DFT results

With HSEsol, we obtain for RbCdAs (P-6m2) a theoretical minimum direct band gap of 0.43 eV, a ρ of 4.78 g cm⁻³ and a decomposition energy ΔE$_{d}$ (compound minus competing phases) of 39 meV/atom.
Calculations on Ba$_{3}$Er$_{4}$O$_{9}$ (P3) with DFT-HSE06 (remark: 4f levels left out) yield a theoretical minimum direct band gap of 4.93 eV.